Task: estimate the HSE06 ΔSCF on r2SCAN+rVV10 geometries result for a surface Hf atom (bonded to 6 O, and to N of the adsorbate; 0.9 Å below the adsorbate-free surface's top heavy atom; one of 3 alike) beside the adsorbed product of the step HfCp(NMe2)3 → Hf(C5H5)(NMe2)2* + NMe2* on pristine monoclinic HfO2(-111) (coverage 0.76 per nm²) (remark: its lab check passed, but had no case like this; its calibration, in a metal, may not carry over; the product may have lower forms; less sure for a transition metal in a compound).
Answer: EB(Hf 4f7/2) (adsorbate-free surface E_vac = 0, calibrated to one experimental line) 21.45 eV